CaY2Au2ZnIn3 in Imm2 / PBEsol / electronic DOS in a window of about ±0.4 eV centered on the Fermi energy: 0.420 states/eV per atom / maximum zone-centre vibrational frequency of the computational cell: 197.9 1/cm
(0 0 1)-oriented La$_2$IrRhB$_2$N$_2$ surface in P-4m2, 22.5-Å-thick slab / r2SCAN+SOC / work function Φ: 1.9 eV